Computed values

wurtzite AlN [P63mc], interstitial H next to interstitial N, charge -1, spin 1/2, about Cs symmetry, nucleus: Al with 5 N at 1.92 to 1.99 Å, 1.94 Å from the atom with the most spin, mean of 2 alike | DD-PBE0 on HSE06 geometries (remark: this charge is never the stable one; the isotropic part lacks core polarization) | ²⁷Al isotropic hyperfine coupling constant: -26.3 MHz | ²⁷Al dipolar hyperfine coupling b (A$_∥$ = a$_{iso}$ + 2b): 2.38 MHz
α-Al2O3 [R-3c], interstitial O next to interstitial O, charge -1, spin 1/2, about C1 symmetry, nucleus: Al with 6 O at 1.84 to 2.04 Å, 1.85 Å from the atom with the most spin | HSE (remark: this charge is never the stable one; the isotropic part lacks core polarization) | ²⁷Al isotropic hyperfine coupling constant: -28.4 MHz | ²⁷Al dipolar hyperfine coupling b (A$_∥$ = a$_{iso}$ + 2b): -0.90 MHz